Computed values

crystal; symmetry; system; functional; remark; E_vac − E_CBM [eV]
orthorhombic Ag2SnS2Te(100) surface; Cmc2_1; film thickness 12.3 Å; r2SCAN; -; 4.14
trigonal Ca2PbBr6(10-10) surface; P-31m; film thickness 18.9 Å; PBEsol; -; 2.70
tetragonal CaHfV2O8(100) surface; I-4m2; film thickness 3.5 Å; r2SCAN; -; 4.36
SnTeS4; -; neutral Sn vacancy in a sheet, 36-atom cell; HLE16; -; 7.57
monoclinic Hf2TiSe4Te2; C2/m; 2D sheet, 1 monolayer; HISS; doubtful; 4.96
orthorhombic Pb2SnS3(100) surface; Imm2; film thickness 8.3 Å; TASK; -; 2.62
orthorhombic Al3P2Sb(100) surface; Imm2; film thickness 12.1 Å; PBEsol; -; 4.48
monoclinic Pb2RuBiO6(001) surface; P2_1/c; film thickness 8.3 Å; r²SCAN+rVV10; not the ground state; 3.97
tetragonal Fr2PoCl4Br2(101) surface; I4/mmm; film thickness 12.4 Å; HSE12; -; 2.89
orthorhombic GeO2(100) surface; Pnma; film thickness 7.2 Å; PBEsol+D3; -; 4.20
orthorhombic CaZnO2(001) surface; Pnma; film thickness 16.0 Å; r²SCAN+D3(BJ)-ATM; -; 4.25
monoclinic LaScNiS3(010) surface; P2_1/m; film thickness 3.7 Å; PBEsol; -; 3.23